First-principles data

| compound | space group | case | functional | remark | result |
|---|---|---|---|---|---|
| Cr3Fe3N2 | P312, trigonal | (2+2) SL | mBEEF | - | magnetic moment 1.0 μB per atom |
| Pd2Pt2NiCu3 | P4mm | 1 + 1 superlattice | r²SCAN | - | density of states within about 0.4 eV of the Fermi level 0.740 states/eV per atom; spin polarisation near the Fermi level -29.74 %; largest spin moment on one atom 1.106 μB; orbital moment of the most magnetic element 0.073 μB |
| cobalt monoselenide (CoSe) | - | free-standing 2D crystal, 180°-twisted bilayer, Se-on-Co stacking | r²SCAN | - | density of states within about 0.2 eV of the Fermi level 0.824 states/eV per atom |
| ZrRu2Si2 | I4/mmm, tetragonal | - | PBEsol+DMFT | - | largest lasting moment of a d shell in the paramagnet 0.020 μB; largest instantaneous moment of a d shell 1.418 μB; mass enhancement of the quasiparticles 1.070 |
| MnWP2 | P63/mmc | - | PBEsol | - | magnetic moment 0.4 μB per atom |
| V2CoIrNi2Si6 | Pc, monoclinic | (2+2) SL | PBEsol | doubtful: the gap is so narrow that the bands may be inverted | hole mass (harmonic mean over directions) 2.567 m_e |
| KAlSb | C2/m, monoclinic | - | PET-OMAD-S (machine-learned potential) | - | bulk modulus 24 GPa |
| ZrTiSeTe3 | Pm, monoclinic | - | r²SCAN+D3(BJ) | - | formation energy -1.0 eV per atom |
| YZnAsO | P4/nmm | - | r²SCAN | - | median energy of the optical transitions 4.486 eV |
| Ti4CrWAl2Ga2 | Pm, monoclinic | (4+4) SL | PBEsol | - | density of states within about 0.4 eV of the Fermi level 0.711 states/eV per atom; spin polarisation near the Fermi level -16.95 % |
| Ni2Pd2Au | Pmmn, orthorhombic | (2+2) SL | PBEsol | - | magnetic moment 0.4 μB per atom |
| InGaSSe2 | - | sheet, two layers, turned 180°, Se over Ga | LDA | doubtful: the k-mesh, or the interpolation on it, may be too coarse | work function 4.5 eV |
| VIrNiSi3 | R3m, rhombohedral | - | r²SCAN | - | calculated band gap 0.3 eV |
| Pt2Cu3Au3 | P2/m, monoclinic | (1+1) SL | PET-OMAD-S (machine-learned potential) | - | shear modulus (Hill average) 52.16 GPa; Young's modulus (Hill average) 142.9 GPa; Poisson's ratio (Hill average) 0.370; longitudinal speed of sound in a polycrystal 3.871 km/s; transverse speed of sound in a polycrystal 1.759 km/s; elastic Debye temperature 242.5 K |
| LaGaTe2 | Pmn21, orthorhombic | - | PBEsol | - | onset of strong absorption (10 per μm) 1.528 eV; reflectance at 589 nm 51.09 %; extinction coefficient at 589 nm 2.029; refractive index at 193 nm 0.926; extinction coefficient at 193 nm 2.275 |
| Mo2B3 | Cmcm, orthorhombic | - | MACE-MPA-0 (machine-learned potential) | - | shear modulus (Hill average) 190.0 GPa; Young's modulus (Hill average) 478.8 GPa; highest zone-centre vibration of the computed cell 776.8 cm⁻¹; Poisson's ratio (Hill average) 0.260; longitudinal speed of sound in a polycrystal 8.607 km/s; transverse speed of sound in a polycrystal 4.902 km/s |
| Pb2CdS3 | Immm, orthorhombic | - | PBEsol | - | volume 24 Å³ per atom |
| MnRhCoGa | F-43m, cubic | - | r²SCAN | - | bulk modulus 171 GPa |
| Mn2Cu5Ni5 | Pmc21, orthorhombic | (2+2) SL | r²SCAN | - | formation energy 0.0 eV per atom |
| ZrNb2Mn | P4/mmm, tetragonal | - | r²SCAN | - | density of states within about 0.4 eV of the Fermi level 0.851 states/eV per atom |
| Rb2SrCaAsP | Pmm2, orthorhombic | (1+1) SL | BEEF-vdW | - | formation energy -0.8 eV per atom |
| Mn2FeIr2CoAlGa | P-4m2 | 2 + 2 superlattice | PBEsol | - | magnetic moment 0.9 μB per atom |
| 1T-VSeS | P3m1, trigonal | (1+1) SL | r²SCAN+D3(BJ) | - | density of states within about 0.4 eV of the Fermi level 0.649 states/eV per atom |
| Co8NiPd | Pmmm, orthorhombic | (1+1) SL | PBEsol | - | formation energy 0.0 eV per atom |